Calculated properties

Compound	Symmetry	Case	Method	Result
Pb3SSe2	P-1	v_Pb (q = 0) center (site 1 of 4), 24 atoms per supercell	r2SCAN	calculated largest spacing between adjacent energy levels near the Fermi level 0.839 eV; calculated occupied-unoccupied gap 0.000 eV
AgInMg2Se4	I-42m	-	PBEsol	calculated bandgap energy 1.09 eV